First-principles data

cubic AuBi(110) surface (No. 225) (t_film = 10.3 Å) was studied in r²SCAN, where its surface energy γ equals 0.62 J m⁻².
monoclinic Ca2ScSbO6(010) surface (No. 14) (t_film = 8.5 Å) was studied in HSE, where its surface energy γ equals 1.42 J m⁻².
Within PET-OMAD-S (machine-learned potential), the (10-11) surface of Ir3Zn2 (R-3m) (4.7 Å film) is found to have a surface energy γ of 2.22 J m⁻².
Within PET-OMAD-S (machine-learned potential), monoclinic MoIr5(100) surface (No. 12) (t_film = 12.2 Å) is found to have a surface energy γ of 3.12 J m⁻².
tetragonal RuIrCuAl(110) surface (No. 99) (t_film = 4.0 Å) was studied in HISS+SOC (remark: doubtful: it includes the strain energy of another functional's geometry), where its surface energy γ equals 2.27 J m⁻².
Within r²SCAN, the (11-20) facet of hexagonal scandium monoselenide (ScSe) (No. 194) (t_film = 7.5 Å) (remark: doubtful: it includes the strain energy of another functional's geometry) is found to have a surface energy γ of 0.96 J m⁻².
Within r²SCAN+D3(BJ), tetragonal ScZrTaO6(100) surface (No. 102) (t_film = 9.6 Å) is found to have a surface energy γ of 1.49 J m⁻².
hexagonal CoPt5(10-10) surface (No. 189) (t_film = 4.1 Å) was studied in MEAM (force field), where its surface energy γ equals 2.37 J m⁻².
triclinic W2Mo13(110) surface (No. 2) (t_film = 8.4 Å) was studied in MACE-MPA-0 (machine-learned potential) (remark: doubtful: a label or description may not fit the structure that was computed), where its surface energy γ equals 3.21 J m⁻².
trigonal NiBiTe(11-20) surface (No. 156) (t_film = 12.0 Å) was studied in HSE (remark: doubtful: it includes the strain energy of another functional's geometry), where its surface energy γ equals 0.59 J m⁻².
Within GGA-PBEsol, the (11-20) surface of Hf4ZnAlN2 (P-6m2) (8.0 Å film) is found to have a surface energy γ of 2.20 J m⁻².
The (100) facet of tetragonal cerium disulfide (CeS2) (No. 129) (t_film = 12.0 Å) was studied in r²SCAN+SOC (remark: doubtful: it includes the strain energy of another functional's geometry), where its surface energy γ equals 0.29 J m⁻².